Ca<sub>3</sub>La<sub>2</sub>Ni<sub>7</sub> [P-3m1] | r²SCAN+rVV10 (remark: the magnetic order is undecided) | net magnetization: 0.01 μB/atom
BeGa<sub>2</sub>O<sub>4</sub> [Pnma] | r2SCAN | net magnetization: 0.00 μB/atom
SrCdS2 [R-3m] | r²SCAN+rVV10 | net magnetization: 0.00 μB/atom
In<sub>3</sub>Nb<sub>2</sub>O<sub>4</sub> [P-3m1] | r²SCAN+rVV10 | net magnetization: 0.00 μB/atom
lanthanum copper oxytelluride (LaCuOTe) [P4/nmm] | r2SCAN | net magnetization: 0.00 μB/atom
RbKCuP [Pbcm] | r²SCAN+rVV10 | net magnetization: 0.00 μB/atom
Sr<sub>3</sub>Pd [P2<sub>1</sub>/c] | r²SCAN+rVV10 | net magnetization: 0.00 μB/atom
OsIr [Pmma] | r2SCAN | net magnetization: 0.00 μB/atom
Ba<sub>3</sub>Cr<sub>2</sub>S<sub>6</sub> [R-3c] | r2SCAN | net magnetization: 0.00 μB/atom
LiGeS<sub>2</sub> [P-1] | HSE06 | net magnetization: 0.00 μB/atom
FeCrO<sub>3</sub> [R32] | r²SCAN+U | net magnetization: 0.00 μB/atom
MnScAlO<sub>4</sub> [Pnma] | r²SCAN+U | net magnetization: 0.00 μB/atom